Computed values

Q: What does r²SCAN give for the (10-11) surface of hcp Ag [P63/mmc] (10.9 Å film)?
A: The workfunction is 4.24 eV.
Measurements on Ag (phase not stated) find a work function of 4.64 eV (one particular crystal face).

Q: What does r2SCAN+D3(BJ) give for a substitutional Se impurity at the S site (SeS) (site 2 of 7) in TiSn3S7Te [P3m1] (1/21 substitution)?
A: The cell length a is 3.654 angstrom, the c-axis lattice parameter is 24.23 angstrom, the ⟨d_NN⟩ (dopant site, 3-fold coordination) is 2.672 angstrom and the ΔV/V (per-atom volumes) is 0.729 %.

Q: What does r2SCAN+rVV10 give for a neutral Po-site vacancy (VPo) in zinc-blende ZnPo (32-atom cell, Zn-rich growth conditions) (remark: doubtful)?
A: The ΔE_f is 2.43 eV.

Q: What does HSE give for ZnIn2S2Se2 [P1]?
A: The calculated max. energy gap near E_F is 2.188 eV and the calculated occupied-unoccupied gap is 2.188 eV.

Task: estimate the HSE12s result for the (010) surface of FeGaGe [Fddd] (6.4 Å film).
Answer: electronic density of states near the Fermi level (within about 0.2 eV) 0.257 states/eV per atom, spin polarisation in the vicinity of the Fermi level -9.29 % and largest local spin magnetic moment μ_spin 3.044 Bohr magnetons

Q: What does r²SCAN give for Mo3CoNi2Si3 [Imm2]?
A: The formation energy per atom is 0.04 eV/atom.

Q: What does r²SCAN give for a substitutional Se impurity at the O site (SeO) (site 2 of 3) in GeO2 (germania) [Ama2] (1/24 substitution)?
A: The calculated max. energy gap near E_F is 2.901 eV and the calculated occupied-unoccupied gap is 2.901 eV.
In experiments on undoped GeO2 (rutile, P42/mnm), the optical gap is 5.35 eV (direct-allowed transition).

Task: estimate the HSE result for a neutral Zn vacancy (next to 4 Ag, 3 Al and 5 Zn) in Ag2Zn3Al2 [C2/m] (28-atom cell).
Answer: electronic density of states near the Fermi level (within about 0.4 eV) 0.274 states/eV per atom